Calculated properties

| compound | case | method | remark | result |
|---|---|---|---|---|
| HfO₂ in the polar orthorhombic Pca2_1 structure with Al replacing 6.25% and Gd replacing 6.25% of the cations, charge-balanced by vacancies on 3.12% of the O sites | zero pressure, one Hf₂₈Al₂Gd₂O₆₂ SQS | HSE06 | not checked against measurements; the polar phase is strongly distorted; 4f levels left out | calculated electronic band gap (counting any defect levels) 5.8 eV |
| monolayer of Ga₂SeTe₂ adopting the α-In₂Se₃ structure, layer sequence Te–Ga–Te–Ga–Se from top to bottom | relaxed from a polar start, tetrahedral metal below and octahedral metal above | HSE06 on r2SCAN+rVV10 geometries | not checked against measurements; rough, as the gap is nearly or fully closed; the polar form is unstable; another form is lower than the polar one | calculated electronic band gap 0.1 eV |
| tetragonal (P42/nmc) ZrO2 with La on 3.12% of the cation sites, Sc on 3.12% of the cation sites and compensating vacancies on 1.56% of the O sites | stress-free, one quasi-random Zr30LaScO63 cell | LDA | not checked against measurements | calculated electronic band gap (counting any defect levels) 3.9 eV |
| AbC/BcA-stacked SnSSe over ZrSe₂ (S, Sn and Se planes from the bottom up) | registry given bottom first, anions in caps, strained to a shared lattice constant a | optB86b-vdW | not checked against measurements; rough, as the gap is nearly or fully closed | calculated electronic band gap 0.1 eV |
| layered hexagonal BeO alloyed with Zn (50% of the cation sublattice), flat layers imposed | zero pressure, one Be₂₄Zn₂₄O₄₈ SQS | r2SCAN+rVV10 | the same calculation in HSE06 missed its lab check | calculated electronic band gap (counting any defect levels) 2.8 eV |
| tetragonal (P42/nmc) ZrO2 with Mg on 6.25% of the cation sites and Ta on 12.5% of the cation sites | stress-free, one quasi-random Zr26Ta4Mg2O64 cell | HSE06 on r2SCAN+rVV10 geometries | not checked against measurements | calculated electronic band gap (counting any defect levels) 5.2 eV |
| Sr-doped monoclinic Hf₀.₇₅Zr₀.₂₅O₂ (P21/c) with Sr on 6.25% of cation sites and charge-compensating vacancies on 3.12% of O sites | zero pressure, one Hf₂₃Zr₇Sr₂O₆₂ SQS | HSE06 on r2SCAN+rVV10 geometries | not checked against measurements | calculated electronic band gap (counting any defect levels) 5.3 eV |
| polar o-ZrO₂ co-doped on the cation sublattice with Sc (6.25%) and W (3.12%) | unstressed, one Zr₂₉Sc₂WO₆₄ SQS, uniform polarization inversion, SA-type oxygen displacement across the cation planes, Pbcm structure on the path | HSE06 on r2SCAN+rVV10 geometries | - | calculated electronic band gap (at the transition state) 4.0 eV |
| lanthanum-doped HfO₂ in the polar Pca2_1 phase, La on 6.25% of cation sites with compensating V_O on 1.56% of O sites | (001) film, -3% biaxial strain, Hf₃₀La₂O₆₃ SQS cell, homogeneous polarization switching via Pbcm with O crossing the cation planes | HSE06 on r2SCAN+rVV10 geometries | - | calculated electronic band gap (at the transition state) 4.9 eV |